First-principles data

Formula  Case  Theory  Remark  Result
β-Si3N4(0001) with 6.0 NH2 and 6.0 NH per nm²  F atom (in ClF, which has no bond to the surface; bonded to Cl; accepting an H bond from N) of reacted ClF3 (split into ClF2 (with no bond to the surface) and F (on N)), coverage 0.67 per nm²  r2SCAN ΔSCF on r2SCAN+rVV10 geometries  not checked against measurements; other products may be lower; less sure, as electrons probably drifted into a level that the hole pulls down  core-level shift (CLS) of F 1s with respect to the mean over the distinct F atoms bound to Cl in the free ClF$_3$ molecule -4.68 eV; final-state (screening) part of the F 1s shift (relative to F bonded to Cl in gaseous ClF3, the mean over its unlike such atoms) -1.54 eV
Si(111), with one Cl on each top Si atom  recoil ejection of SiCl from the surface, kick along the outward normal to the group SiCl as a whole, which has 3 Si-Si bonds to the surface and whose Si lies 2.06 Å below the highest atom, 1.15 nm² cell at 0 K  RPBE on r2SCAN geometries  the same calculation in r2SCAN missed its lab check on differences between elements' cohesive energies  single-point removal energy of neutral SiCl with no geometry optimization 5.08 eV
Ga$_{0.75}$Sc$_{0.25}$N with 16.7% cation-site In doping in the layered-hexagonal (h-BN-type) phase, layers held planar  stress-free, one quasi-random Ga28Sc12In8N48 cell  HSE06 on r2SCAN+rVV10 geometries  not checked against measurements  relative energy (wurtzite phase = 0) 255.3 meV per formula unit
theta-aluminum oxide  Li$_\text{i}$, in the lowest form on its migration path  r2SCAN  not checked against measurements  relaxation volume in charge state +1 with the Fermi level at the valence band maximum 6.2 Å³; relaxation volume (charge state +1, electron reservoir at the CBM) 13.4 Å³